Compound & System & Functional & Remark & Result \\
\hline
a-In–Ga–Zn–O with cation ratio In:Ga:Zn = 1:2:1 & Ga atom (bonded to 4 O; 3.95 Å from the defect) at an O vacancy (charge 0; the missing O was bonded to 3 In; nearest metals In at 1.8 Å, In at 2.0 Å, In at 2.6 Å, Ga at 3.4 Å and Ga at 4.0 Å) & HSE06 on r²SCAN geometries & such values missed their lab check; a learned potential made the glass; includes a lasting rearrangement of the glass & C_Q (e²qQ/h) of ⁷¹Ga -9.9 MHz \\
amorphous Ga₂O₃ & Ga atom (bonded to 4 O; 3.76 Å from the defect) at an O vacancy holding one H (charge +1; as H on metal; the missing O was bonded to 4 Ga; nearest metals Ga at 1.8 Å, Ga at 2.1 Å, Ga at 2.2 Å, Ga at 2.3 Å and Ga at 3.4 Å) & LAK on r²SCAN geometries & such values missed their lab check; a learned potential made the glass & C_Q (e²qQ/h) of ⁷¹Ga 23.5 MHz \\
a-In–Ga–Zn–O with cation ratio In:Ga:Zn = 1:3:2 & Ga atom (neighbours O at 1.80, 1.84, 1.86 and 1.87 Å; nearest metal Zn at 2.92 Å; 2.35 Å from the defect) at interstitial H (charge +1; as a hydroxyl; nearest metals Ga at 2.3 Å, Zn at 2.7 Å, In at 2.7 Å, Ga at 2.9 Å and In at 2.9 Å) & LAK on r²SCAN geometries & such values missed their lab check; a learned potential made the glass & C_Q (e²qQ/h) of ⁷¹Ga -17.0 MHz; asymmetry parameter η of the electric field gradient tensor 0.33 \\
a-In–Ga–Zn–O with cation ratio In:Ga:Zn = 3:1:2 & Ga atom (bonded to 4 O; 3.80 Å from the defect) at an O vacancy holding two H (charge 0; as two H on metals; the missing O was bonded to 1 In, 1 Ga and 2 Zn; nearest metals Zn at 1.9 Å, Ga at 1.9 Å, Zn at 2.2 Å, In at 2.8 Å and Ga at 3.4 Å) & HSE06 on r²SCAN geometries & such values missed their lab check; a learned potential made the glass & C_Q (e²qQ/h) of ⁷¹Ga 11.5 MHz \\
amorphous InGaZnO₄ & Ga atom (with a share of the trapped electrons; neighbours O at 1.96, 2.04, 2.10 and 2.20 Å; nearest metal In at 2.74 Å; 3.24 Å from the defect) at interstitial H (charge -1; as a hydroxyl; nearest metals Ga at 2.5 Å, Ga at 2.7 Å, In at 2.8 Å, Ga at 3.2 Å and Zn at 3.2 Å) & r2SCAN & such values missed their lab check; a learned potential made the glass; it may ionize in a larger cell; metals trap two of the electrons, and in HSE06 such forms are almost never as stable as charge +1; includes a lasting rearrangement of the glass & C_Q (e²qQ/h) of ⁷¹Ga -17.5 MHz; asymmetry parameter η of the electric field gradient tensor 0.22 \\
amorphous ternary oxide containing indium and gallium in a mole ratio of 1 to 2 & Ga atom (bonded to 5 O; to 6 O without the defect; 3.62 Å from the defect) at interstitial H (charge -1; as a hydroxyl; nearest metals Ga at 2.4 Å, In at 2.5 Å, In at 2.8 Å, Ga at 2.9 Å and Ga at 3.0 Å) & r2SCAN & such values missed their lab check; a learned potential made the glass; it may ionize in a larger cell; metals trap two of the electrons, and in HSE06 such forms are almost never as stable as charge +1 & C_Q (e²qQ/h) of ⁷¹Ga -29.8 MHz; asymmetry parameter η of the electric field gradient tensor 0.75 \\
amorphous ternary oxide containing gallium and zinc in a mole ratio of 1 to 1 & Ga atom (bonded to 4 O at 1.82 to 1.89 Å) (the 3rd highest in coupling of 3 such), defect-free, quenched sample 1 & r²SCAN with semicore states & such values missed their lab check; a learned potential made the glass & C_Q (e²qQ/h) of ⁷¹Ga -18.9 MHz \\
a-In–Ga–Zn–O with cation ratio In:Ga:Zn = 1:3:6 & Ga atom (bonded to 4 O at 1.83 to 1.91 Å), defect-free, quenched sample 1 & HSE06 on r²SCAN geometries & such values missed their lab check; a learned potential made the glass & C_Q (e²qQ/h) of ⁷¹Ga 22.1 MHz \\
amorphous In-Ga-Zn oxide (In:Ga:Zn = 2:2:1) & Ga atom (bonded to 4 O at 1.84 to 1.92 Å), defect-free, quenched sample 7 & LAK on r²SCAN geometries & such values missed their lab check; a learned potential made the glass & C_Q (e²qQ/h) of ⁷¹Ga -16.7 MHz \\
amorphous Ga-Zn oxide (Ga:Zn = 5:1) & Ga atom (bonded to 4 O; 3.54 Å from the defect) at an O vacancy (charge +2; the missing O was bonded to 3 Ga; nearest metals Ga at 2.3 Å, Ga at 2.3 Å, Ga at 2.6 Å, Ga at 2.8 Å and Ga at 3.5 Å) & HSE06 on r²SCAN geometries & such values missed their lab check; a learned potential made the glass & C_Q (e²qQ/h) of ⁷¹Ga -16.8 MHz \\
a-In–Ga–Zn–O with cation ratio In:Ga:Zn = 1:1:2 & Ga atom (bonded to 5 O at 1.87 to 2.15 Å), defect-free, quenched sample 4 & HSE06 on r²SCAN geometries & such values missed their lab check; a learned potential made the glass & C_Q (e²qQ/h) of ⁷¹Ga -12.7 MHz \\
amorphous In-Ga oxide (In:Ga = 1:5) & Ga atom (bonded to 5 O; 3.97 Å from the defect) at interstitial H (charge -1; as H on metal; nearest metals Ga at 1.7 Å, Ga at 1.8 Å, Ga at 2.3 Å, Ga at 2.8 Å and In at 3.3 Å) & r2SCAN & such values missed their lab check; a learned potential made the glass; usually not the lowest form at this charge & C_Q (e²qQ/h) of ⁷¹Ga -15.5 MHz; asymmetry parameter η of the electric field gradient tensor 0.32 \\
amorphous In-Ga oxide (In:Ga = 3:1) & Ga atom (bonded to 5 O at 1.90 to 1.98 Å), defect-free, quenched sample 2 & HSE06 on r²SCAN geometries & such values missed their lab check; a learned potential made the glass & C_Q (e²qQ/h) of ⁷¹Ga 12.6 MHz \\
amorphous ternary oxide containing gallium and zinc in a mole ratio of 2 to 1 & Ga atom (bonded to 4 O; 3.41 Å from the defect) at an O vacancy holding one H (charge +1; as H on metal; the missing O was bonded to 2 Ga and 1 Zn; nearest metals Ga at 1.8 Å, Zn at 2.0 Å, Ga at 2.5 Å, Zn at 3.1 Å and Ga at 3.3 Å) & LAK on r²SCAN geometries & such values missed their lab check; a learned potential made the glass & C_Q (e²qQ/h) of ⁷¹Ga 22.2 MHz \\
amorphous ternary oxide containing indium and gallium in a mole ratio of 2 to 1 & Ga atom (bonded to 5 O; 3.89 Å from the defect) at an O vacancy (charge +2; the missing O was bonded to 3 In and 1 Ga; nearest metals Ga at 2.1 Å, In at 2.2 Å, In at 2.6 Å, In at 2.6 Å and Ga at 3.3 Å) & r2SCAN & such values missed their lab check; a learned potential made the glass & C_Q (e²qQ/h) of ⁷¹Ga 11.8 MHz; asymmetry parameter η of the electric field gradient tensor 0.48 \\
amorphous In-Ga-Zn oxide (In:Ga:Zn = 2:1:1) & Ga atom (bonded to 4 O at 1.79 to 1.88 Å), defect-free, quenched sample 7 & r2SCAN & such values missed their lab check; a learned potential made the glass & C_Q (e²qQ/h) of ⁷¹Ga -13.2 MHz; asymmetry parameter η of the electric field gradient tensor 0.87 \\